Computed values

gaseous NCl, name: nitrogen monochloride by ωB97M-V without VV10//ωB97X-D3(BJ) → permanent electric dipole moment 1.19 D
gaseous GaEt3(AsH3) by PBE0-D3(BJ) → total dipole moment 1.85 D, E(HOMO) -6.55 eV, computed ε$_{LUMO}$ − ε$_{HOMO}$ 5.94 eV, zero-point vibrational correction 570.6 kJ mol⁻¹, entropy at 298 K and standard pressure 528 J/(mol K), harmonic ν̃ of the most intense IR band 3077 cm^-1
Ti–Bi pair (neutral atoms, isolated), positive sign corresponds to δ+ on Bi, lowest electronic state obtained by scalar-relativistic r²SCAN → μ(R = 2.2 Å) -4.31 D, μ(R = 2.4 Å) -4.66 D
gaseous GeOI, name: iodooxogermanium by ωB97M-V without VV10//ωB97X-D3(BJ) → permanent electric dipole moment 2.97 D
gaseous SeCl(SMe), name: chloro(methanethiolato)selenium by ωB97M-V without VV10//ωB97X-D3(BJ) → permanent electric dipole moment 2.32 D
gaseous V(OH)2, name: dihydroxovanadium by ωB97M-V without VV10//ωB97X-D3(BJ) → permanent electric dipole moment 0.04 D
gaseous WO2Br2 by PBE0-D3(BJ) → total dipole moment 2.22 D, E(HOMO) -9.36 eV, computed ε$_{LUMO}$ − ε$_{HOMO}$ 5.98 eV, zero-point vibrational correction 22.0 kJ mol⁻¹, entropy at 298 K and standard pressure 365 J/(mol K), harmonic ν̃ of the most intense IR band 1023 cm^-1
gaseous CF3COF, name: trifluoroacetyl fluoride by ωB97M-V without VV10//ωB97X-D3(BJ) → permanent electric dipole moment 0.70 D, isotropic static electronic polarizability 4.79 Å^3
gaseous Fe(chd)(CO)2, name: dicarbonyl(1,3-cyclohexadiene)iron by ωB97M-V without VV10//ωB97X-D3(BJ) (remark: a ground state's spin is unsure) → permanent electric dipole moment 1.99 D
gaseous [La(OiPr)3]2 by PBE0-D3(BJ) → total dipole moment 0.12 D, E(HOMO) -6.95 eV, computed ε$_{LUMO}$ − ε$_{HOMO}$ 6.32 eV, zero-point vibrational correction 1531.5 kJ mol⁻¹, entropy at 298 K and standard pressure 1014 J/(mol K), harmonic ν̃ of the most intense IR band 1191 cm^-1
Cr–Se pair (neutral atoms, isolated), positive sign corresponds to δ+ on Se, lowest electronic state obtained by scalar-relativistic r²SCAN → μ(R = 0.6 Å) 1.59 D, μ(R = 0.7 Å) 1.54 D, μ(R = 0.8 Å) 1.46 D, μ(R = 0.9 Å) 0.89 D, μ(R = 1 Å) -0.30 D, μ(R = 1.1 Å) 0.71 D
gaseous BiEtCl2 by PBE0-D3(BJ) → total dipole moment 3.93 D, E(HOMO) -7.46 eV, computed ε$_{LUMO}$ − ε$_{HOMO}$ 5.56 eV, zero-point vibrational correction 175.8 kJ mol⁻¹, entropy at 298 K and standard pressure 388 J/(mol K), harmonic ν̃ of the most intense IR band 318 cm^-1
gaseous HfCpCl3 by ωB97X-D3(BJ) → magnitude of the dipole moment 4.32 D
an isolated pair of neutral Ar and Zn atoms, lowest electronic state found, positive if the Zn end is positive by scalar-relativistic r²SCAN → μ(R = 0.5 Å) -5.05 D, μ(R = 0.6 Å) -1.35 D, μ(R = 0.7 Å) -0.45 D, μ(R = 0.8 Å) -1.46 D, μ(R = 0.9 Å) -2.29 D, μ(R = 1 Å) -3.03 D
gaseous SeHCl, name: chlorohydridoselenium by ωB97M-V without VV10//ωB97X-D3(BJ) → permanent electric dipole moment 1.45 D
gaseous BiMe3 by PBE0-D3(BJ) → total dipole moment 0.17 D, E(HOMO) -6.57 eV, computed ε$_{LUMO}$ − ε$_{HOMO}$ 6.40 eV, zero-point vibrational correction 281.8 kJ mol⁻¹, entropy at 298 K and standard pressure 369 J/(mol K), harmonic ν̃ of the most intense IR band 480 cm^-1
Na–Mn pair (neutral atoms, isolated), positive sign corresponds to δ+ on Mn, lowest electronic state obtained by scalar-relativistic r²SCAN → μ(R = 1.6 Å) -2.46 D, μ(R = 1.8 Å) -2.35 D, μ(R = 2 Å) -2.44 D, μ(R = 2.2 Å) -2.59 D, μ(R = 2.4 Å) -2.76 D, μ(R = 2.6 Å) -1.23 D
gaseous Pt(CO)2(CNMe), name: dicarbonyl(methyl isocyanide)platinum by ωB97M-V without VV10//ωB97X-D3(BJ) → permanent electric dipole moment 6.14 D
gaseous Mo(CF3)Cl5, name: pentachloro(trifluoromethyl)molybdenum by ωB97M-V without VV10//ωB97X-D3(BJ) → permanent electric dipole moment 0.77 D
gaseous GeMe3(NHEt) by PBE0-D3(BJ) → total dipole moment 0.77 D, E(HOMO) -6.25 eV, computed ε$_{LUMO}$ − ε$_{HOMO}$ 5.97 eV, zero-point vibrational correction 504.9 kJ mol⁻¹, entropy at 298 K and standard pressure 456 J/(mol K), harmonic ν̃ of the most intense IR band 836 cm^-1
gaseous NiCpH, name: (cyclopentadienyl)hydridonickel by ωB97M-V without VV10//ωB97X-D3(BJ) → permanent electric dipole moment 1.97 D
Be–Cr pair (neutral atoms, isolated), positive sign corresponds to δ+ on Cr, lowest electronic state obtained by scalar-relativistic r²SCAN → μ(R = 0.07 Å) 1.52 D, μ(R = 0.1 Å) 1.52 D, μ(R = 0.125 Å) 2.48 D, μ(R = 0.15 Å) 2.48 D, μ(R = 0.2 Å) 2.34 D, μ(R = 0.25 Å) 2.21 D
gaseous Sb(NCO)3 by PBE0-D3(BJ) → total dipole moment 3.83 D, E(HOMO) -8.60 eV, computed ε$_{LUMO}$ − ε$_{HOMO}$ 6.68 eV, zero-point vibrational correction 104.8 kJ mol⁻¹, entropy at 298 K and standard pressure 458 J/(mol K), harmonic ν̃ of the most intense IR band 2326 cm^-1
N–Tc pair (neutral atoms, isolated), positive sign corresponds to δ+ on Tc, lowest electronic state obtained by scalar-relativistic r²SCAN → μ(R = 0.15 Å) 0.03 D, μ(R = 0.2 Å) 1.00 D, μ(R = 0.25 Å) 2.28 D, μ(R = 0.3 Å) 2.25 D, μ(R = 0.35 Å) 1.86 D, μ(R = 0.4 Å) 1.06 D
gaseous Si(vinyl), name: vinylsilicon by ωB97M-V without VV10//ωB97X-D3(BJ) → permanent electric dipole moment 0.38 D
gaseous WO2(HCOO)Cl by ωB97X-D3(BJ) → magnitude of the dipole moment 4.29 D
gaseous Si(vinyl)F3 by PBE0-D3(BJ) → total dipole moment 2.63 D, E(HOMO) -8.91 eV, computed ε$_{LUMO}$ − ε$_{HOMO}$ 7.67 eV, zero-point vibrational correction 137.4 kJ mol⁻¹, entropy at 298 K and standard pressure 342 J/(mol K), harmonic ν̃ of the most intense IR band 968 cm^-1
gaseous AsCl2(SMe) by PBE0-D3(BJ) → total dipole moment 1.32 D, E(HOMO) -7.55 eV, computed ε$_{LUMO}$ − ε$_{HOMO}$ 5.67 eV, zero-point vibrational correction 110.2 kJ mol⁻¹, entropy at 298 K and standard pressure 377 J/(mol K), harmonic ν̃ of the most intense IR band 372 cm^-1
gaseous Al(tBu)Cl2 by PBE0-D3(BJ) → total dipole moment 2.21 D, E(HOMO) -7.65 eV, computed ε$_{LUMO}$ − ε$_{HOMO}$ 6.66 eV, zero-point vibrational correction 325.5 kJ mol⁻¹, entropy at 298 K and standard pressure 428 J/(mol K), harmonic ν̃ of the most intense IR band 588 cm^-1
gaseous RuH2(CH2CHCH2)2 by ωB97X-D3(BJ) → magnitude of the dipole moment 0.79 D
gaseous SiH2ClOCH(CH3)2 by ωB97X-D3(BJ) → magnitude of the dipole moment 1.83 D
gaseous BiMe2(NMe2) by PBE0-D3(BJ) → total dipole moment 0.93 D, E(HOMO) -5.84 eV, computed ε$_{LUMO}$ − ε$_{HOMO}$ 5.47 eV, zero-point vibrational correction 401.0 kJ mol⁻¹, entropy at 298 K and standard pressure 432 J/(mol K), harmonic ν̃ of the most intense IR band 3012 cm^-1